We ran GGA-PBEsol on tetragonal zirconium germanide Zr2Ge [I4/mcm] and found that its energy of formation is -0.81 eV per atom.
When KNa2H3Cl6 [C2/m] is calculated with GGA-PBEsol, the energy of formation is -1.24 eV per atom.
When Ti4C2GeSn [P-6m2] is calculated with r2SCAN+rVV10, the energy of formation is -0.90 eV per atom.
When tetragonal SrNiGeN [P4/nmm] is calculated with HSE (remark: doubtful: it includes the strain energy of another functional's geometry), the energy of formation is -0.57 eV per atom.
When rhombohedral intermetallic Pt3Cu4 [R3m] is calculated with r²SCAN, the energy of formation is -0.09 eV per atom.
We ran rVV10 on rhombohedral cobalt zinc germanide Co3Zn2Ge2 [R-3m] (remark: doubtful: it includes the strain energy of another functional's geometry) and found that its energy of formation is -0.05 eV per atom.
When a sheet of PbZnO2 [P4mm] (1 layer) is calculated with rev-vdW-DF2, the energy of formation is -1.17 eV per atom.
When tetragonal Na2LiPSe4 [I-4] is calculated with GGA-PBEsol, the energy of formation is -0.74 eV per atom.
We ran rVV10 on monoclinic ZrSnS2Te2 [Pm] and found that its energy of formation is -0.74 eV per atom.
When trigonal ordered In0.75Ga0.25P0.5Sb0.5 [P3m1] is calculated with MACE-MPA-0 (machine-learned potential), the energy of formation is -0.16 eV per atom.
We ran GGA-PBEsol on TaW3N4 [C2] and found that its energy of formation is -0.58 eV per atom.
We ran r2SCAN+rVV10+SOC on In3Al2P3Sb2 [Cm] (remark: doubtful: it includes the strain energy of another functional's geometry) and found that its energy of formation is -0.34 eV per atom.